{"formula": "amorphous HfO₂ with 6.7 OH/nm²", "case": "reaction HfCl4 → HfCl3* + Cl* at a full inhibitor layer of pinacolborane (bound by HBpin + H* → BC6H12O2* + H2; 3.3 per nm²), supercell area 1.19 nm², p_gas = 10 Pa", "xc": "transition-state theory on ωB97M-V//r2SCAN+rVV10", "remark": "not checked against measurements; from a constrained structure, not a true saddle; one patch of a glass that a learned potential made; the final products' energy is unknown; the top may be a constrained point on the way into the layer; with estimated vibrations", "log10(r_net / s⁻¹) per site at 150 °C, competing reactions neglected": -33.5, "log10(r_net / s⁻¹) per site at 250 °C, competing reactions neglected": -27.4, "log10(r_net / s⁻¹) per site at 350 °C, competing reactions neglected": -23.1}